Calculated properties

According to r²SCAN+U, NaMnVO4 (#147) has a ΔEf of -2.27 eV atom⁻¹. According to r2SCAN meta-GGA, CsBaCoFeO4 (C2/m) has a total magnetic moment per atom of 0.00 μB per atom.